First-principles data

HSE06 run on Ba6Ge2N (P21/c) finished: calculated least direct gap = 0.91 eV
r2SCAN run on Ga3PtSc3 (C2/m) finished: field gradient Vzz (Pt) = 20.3 ×10²¹ V/m², field gradient's asymmetry (Pt) = 0.17
r2SCAN run on vanadium(V) oxide (V2O5) (Cc), at a temperature of 300 K finished: frequency below which heat is carried in 100 nm grains (50%) = 65 cm-1, frequency below which heat is carried in 100 nm grains (90%) = 304 cm-1
r2SCAN + spin-orbit coupling run on Br9K3Mo2 (P63/m) finished: orbital moments (spins along [1 0.36 0], Mo) = -0.012 μB, orbital moments (spins along [0.18 1 0], Mo) = -0.012 μB
HSE06 + spin-orbit coupling run on rubidium tetraperoxotantalate (Rb3Ta(O2)4) (I-42m), electron transport finished: Seebeck coefficient at 900 K (doping 1e+18 per cm³) = -776 μV/K, Seebeck coefficient at 900 K (doping 1e+19 per cm³) = -578 μV/K, Seebeck coefficient at 900 K (doping 1e+20 per cm³) = -381 μV/K, Seebeck coefficient at 900 K (doping 1e+21 per cm³) = -194 μV/K
r2SCAN+rVV10 run on P2SbSr5 (I4/mcm) finished: nearest neighbours (Sr–P) = 2.97 Å, nearest neighbours (Sr–Sb) = 3.61 Å
r2SCAN+rVV10 run on Ag2HgS3SeSn (Cm) finished: rms displacement along one axis at 0 K (Ag) = 0.063 Å, rms displacement along one axis at 0 K (Hg) = 0.050 Å, rms displacement along one axis at 0 K (Sn) = 0.041 Å, rms displacement along one axis at 0 K (Se) = 0.051 Å, rms displacement along one axis at 0 K (S) = 0.057 Å
r2SCAN with HSE06 band edges run on Ca2HfO4 (Pbam), interstitial O, in the growth that favours it most (remark: further charges may be stable) finished: formation energy with Fermi level in mid gap = 0.95 eV
r2SCAN+rVV10 with HSE06 band edges run on F-43m InAs(100) on F-43m AlSb(100), fit 2 finished: valence offset (film less substrate) = -0.11 eV; vs observed: the interface of AlSb with InAs: valence band offset = 0.13 eV (in size)
r2SCAN + spin-orbit coupling run on Al2MnNi3 (P-3m1) finished: magnetic anisotropy constant = -0.37 MJ/m³, magnetic anisotropy energy = -0.054 meV per magnetic atom
r2SCAN + spin-orbit coupling run on BiGa2S4 (P4/nnc) finished: undoped conductivity over relaxation time (a, 900 K) = 2.4e-05 ×10¹⁸ per Ω m s, undoped conductivity over relaxation time (c, 900 K) = 2.3e-05 ×10¹⁸ per Ω m s
r2SCAN run on Ag4AuBa2Ga3 (P-4m2), 197Au Mössbauer resonance finished: quadrupole splitting (Au) = 1.70 mm/s, field gradient Vzz (Au) = 16.0 ×10²¹ V/m², field gradient's asymmetry (Au) = 0.00